Computed values

crystal  case  method  remark  result
interstitial O at the interfaces of SiO$_{2}$ with both polar surfaces of 4H-SiC  0.6 Å into the amorphous SiO2 from interface 2, the C face, (000-1), of 4H-SiC against SiO2, bonded to 1 C + 2 Si at charge +2, bonded to 2 Si at charge -2  r2SCAN meta-GGA  one site in one model; the same calculation in HSE06 missed its lab check  effective correlation energy U (charge 0) 3.65 eV; effective correlation energy U (charge -1) -0.15 eV
O vacancy close to the Ge(001)/SiO$_{2}$ interface  d = 2.8 Å from interface 2 into a-SiO$_{2}$, local coordination 2 × Si  HISS  one site in one model; not converged with the cell's size; the same calculation in HSE06 missed its lab check  effective correlation energy U (charge +1) -1.48 eV